Formula, Case, Functional, Remark, log10 uptake rate on Mo(110) minus log10 uptake rate on SiO₂ at 150 °C, log10 uptake rate on Mo(110) minus log10 uptake rate on SiO₂ at 250 °C, log10 uptake rate on Mo(110) minus log10 uptake rate on SiO₂ at 350 °C
bare Mo(110) surface relative to amorphous SiO₂ with 4.1 OH nm⁻², "initial uptake of Mo(C6H6)2 after the inhibitor bis(dimethylamino)dimethylsilane (100 Pa; a full layer wherever it stays), under 10 Pa of precursor", transition-state theory on r2SCAN+rVV10 (no better than guessing on published processes), "this method missed its lab check on sticking probabilities; first steps on ideal surfaces, not a film's selectivity; one patch of a glass that a learned potential made; the slab has a lower form; this approach missed its lab check on selectivity; uptake on Mo(110) may be too high; uptake on SiO2 is rough", 7.8, 5.5, 4.1